With DFT (r2SCAN), we obtain for a 2D form of Bi₂AsSbSe₃Te₃ (remark: doubtful) an electron affinity of 4.66 eV.
Calculations on a neutral O interstitial in RuC2 (space group Pmmn) (24-atom cell) with DFT-PBEsol yield a density of states within about 0.4 eV of the Fermi level of 0.428 states/eV per atom.
With r2SCAN+rVV10, we obtain for a Sn-on-Nb substitution (Sn_{Nb}) in VNbO₅ (space group Cm) (1 out of 4) (remark: doubtful) a net spin moment of the cell of 0.336 μB and a largest spin moment on one atom of 0.061 μB.
With PET-OMat-S (machine-learned potential), we obtain for a Cu-on-Hg substitution (CuHg) in wurtzite mercury(II) sulfide (1 out of 18) a substitution energy of 0.13 eV.